Al at the coincidence boundary between W (001) and TiN (001), ground-state solute site, one solute per 0.80 nm² of interface, lattice-matched at 8:9 surface cells with a 45° twist, TiN strained by -0.2% and -0.2% | DFT-r2SCAN (remark: an idealized interface, with no sites tried inside the TiN) | nearest W neighbor distance of the Al solute 2.64 Å | nearest Ti neighbor distance of the Al solute 2.71 Å | nearest N neighbor distance of the Al solute 2.85 Å | net atomic charge of the Al solute (Bader) 0.99 e | aluminum solute atomic volume from Voronoi analysis 16.3 Å^3
monoclinic HfO2 (space group P21/c), interstitial C | r2SCAN with HSE06 band edges (remark: a lower state may be missing) | lowest stable charge state -2 e
AlN (aluminium nitride), Zr-for-Al substitution next to a Zn-for-Al substitution, charge -1, spin 1/2, about Cs symmetry, nucleus: Al with 4 N at 1.87 to 1.88 Å, 2.95 Å from the atom with the most spin, mean of 2 alike | DFT-HSE06 (remark: the isotropic part lacks core polarization) | ²⁷Al isotropic hyperfine coupling constant 13.7 MHz | ²⁷Al anisotropic hyperfine constant b (A∥ = a + 2b) 0.56 MHz
aqueous cleavage of the Si-Ge bond of Si(OSiH₃)₂(GeH₃)-GeH₃ (a cluster model of SiGe under its native oxide) by F⁻, 1 M etchant, 3 more waters treated explicitly, associative channel | PBE0-D3(BJ)/SMD//B3LYP-D4 (remark: this method missed its lab check) | G_rel of the 1st TS (forming Si–F bond, 25 °C, zero at separated reactants) 42.8 kJ mol⁻¹
α-cristobalite SiO2(101) with 4.9 single silanols per nm², reaction Sn-O-H* + LaCp3 → Sn-O-La(C5H5)2* + CpH (next cycle's ligand exchange; following O-H* + SnCl4 → O-SnCl3* + HCl and then O-SnCl3* + H2O → O-SnCl2(OH)* + HCl and then O-SnCl2(OH)* + H2O → O-SnCl(OH)2* + HCl and then O-SnCl(OH)2* + H2O → O-Sn(OH)3* + HCl; the grafted Sn is bonded to one O and one OH of the surface), 1.63 nm² cell | rev-vdW-DF2//r2SCAN+rVV10 (remark: r2SCAN+rVV10 missed its lab check on barriers; the path ends above the lowest product, and the step's own rise may be far lower; the starting surface has a lower form) | overall Ea (max. rise from any state to a later state, incl. desorption) 1.23 eV
Si(100)-(2×1), with one H on each dimer atom, ordered monolayer of the alkene C9H10 (Si-H* + R-CH=CH2 → Si-CH2CH2R*, R = benzyl), 3.38 molecules per nm², 2 per cell | optB88-vdW on rev-vdW-DF2 geometries (remark: this kind of calculation missed its lab check; such changes were mostly too negative) | surface-dipole contribution to the work function change on coating (vacuum-level step, no band bending) -0.55 eV
SiHCl₃ adsorbed on fluorinated anatase TiO₂(101), with 5.2 terminal F and 5.2 bridging F per nm², intact molecule, surface coverage 0.86 nm^-2 | r2SCAN+rVV10 | E_def,surf 0.00 eV | deformation energy of the adsorbate 0.00 eV | interaction term of the adsorption energy, with adsorbate and surface in their deformed geometries -0.35 eV | nonlocal correlation contribution to the adsorption energy (dispersion) -0.27 eV | change in zero-point energy upon adsorption 0.01 eV | maximum adsorbate vibrational wavenumber (harmonic approximation) 2303 1/cm
a single Ni adatom on Mo(211) | r2SCAN+rVV10 (remark: the slab's magnetism may be an artefact) | nearest-neighbor Mo distance at the saddle point of the minimum-barrier hop 2.35 Å | height above the topmost atom of the clean surface at the saddle point of the lowest-barrier hop 1.14 Å | Bader charge at the saddle point for the most favorable hop -0.39 e | magnitude of the Hirshfeld atomic spin population N↑ − N↓ of the adatom at the easiest hop's saddle point 0.02 μ_B
interstitial O in amorphous InGaZnO₄ (cooling rate of 270 × 10¹² K/s), at a site where it rests at charge 0 as a peroxide ion, with O bonded to Zn at 2.01 Å, Zn at 2.05 Å, In at 2.34 Å, and O bonded to Zn at 2.06 Å, Ga at 2.14 Å | HSE06 (relaxed in HSE06) (remark: a learned potential made the glass; not checked against measurements, and a related check on crystals missed; one site in one model; includes a lasting rearrangement of the glass; a lower form of another sort isn't counted) | transition level ε(0/-) measured down from the CBM 0.55 eV | transition level ε(0/-) measured from the VBM 1.92 eV
gas-phase ion-pair formation e⁻ + CrCpF → CrCp⁺ + F⁻ + e⁻ | ωB97M-V//ωB97X-D3(BJ) (remark: not checked against measurements) | thermochemical onset at 0 K 8.60 eV
MgO (magnesium monoxide), Na-for-Mg substitution next to a Li-for-Mg substitution, 0 charge state, total spin 1, close to C2v | PBEsol on HSE06 geometries (remark: HSE06, which gave the structure, may spread the hole too far) | total spin population on the Li atoms 0.00 electrons | total spin population on the Mg atoms -0.03 electrons | total spin population on the Na atoms 0.00 electrons | total spin population on the O atoms 2.03 electrons
adsorbate-free Ir(111), Ta atom (bonded to 4 N, and to Ir of the surface) of intact adsorbed Ta(NtBu)(NEt2)3, adsorbed at a surface density of 0.63 × 10¹⁴ per cm² | r2SCAN ΔSCF on r2SCAN+rVV10 geometries (remark: not checked against measurements; less sure for a transition metal in a compound) | core-level Ta 4f7/2 binding-energy shift (relative to Ta bonded to 4 N in gaseous Ta(NtBu)(NEt2)3, after adding the adsorbate-free surface's work function) 0.64 eV | initial-state part of the Ta 4f7/2 shift (relative to Ta bonded to 4 N in gaseous Ta(NtBu)(NEt2)3, after adding the adsorbate-free surface's work function) 2.98 eV | final-state (screening) part of the Ta 4f7/2 shift (relative to Ta bonded to 4 N in gaseous Ta(NtBu)(NEt2)3, after adding the adsorbate-free surface's work function) -2.34 eV